Q: What does rev-vdW-DF2 give for atomic C on the Al/Rh-terminated RhAl(110) surface (1.3 C atoms/nm², most stable site) (remark: this method missed its lab check on pure metals)?
A: The C adsorption energy relative to gas-phase CH4 − 2 H2 (negative = exothermic) is 3.01 eV.

Task: estimate the r2SCAN+rVV10 result for tetrakis(dimethylamido)hafnium adsorbed on a full inhibitor layer of trichloro(propyl)silane (bound by Si(nPr)Cl3 → SiC3H7Cl* + 2 Cl*; 1.3 per nm²), less one molecule per cell, on bare Ru(0001) (1.57 nm² cell) (remark: the inhibitors move aside, over an unknown barrier).
Answer: minimum Hf(molecule)–Ru(surface) distance 2.85 Å, z(Hf, precursor) − z(top heavy atom, undisturbed layer) -1.0 Å and Bader charge of the adsorbate 0.14 e

Q: What does scalar-relativistic r2SCAN give for an isolated pair of neutral Ga and Ag atoms (lowest electronic state found, relative to the separate atoms) (remark: not checked against measurements)?
A: The interatomic potential at 1.3 Å is 39.78 eV, the interatomic potential at 1.4 Å is 24.68 eV, the interatomic potential at 1.5 Å is 14.94 eV, the interatomic potential at 1.6 Å is 8.705 eV, the interatomic potential at 1.8 Å is 2.103 eV and the interatomic potential at 2 Å is -0.617 eV.

Q: What does r²SCAN give for Ru→Al substitution (Ru in place of Al) at the Σ3 (112)[1-10] symmetric tilt GB in CsCl-structure IrAl (substituting on the most open Al site, one solute atom per 0.88 nm²) (remark: not checked against measurements)?
A: The segregation energy E_seg (zero: solute substituting in bulk IrAl, negative: bound) is -0.54 eV.